Simulation summary

hydrogen-covered silicon (001)-2×1 surface containing nonrebonded SB steps, reaction SiH2(g) + H* → SiH3* (insertion in a surface bond) at a surface Si atom at a step's edge, 4.73 nm² surface cell by r2SCAN+rVV10 => d(Si-Si) of the new bond, product 2.35 Å, product-state bond length of the newly formed Si–H bond 1.48 Å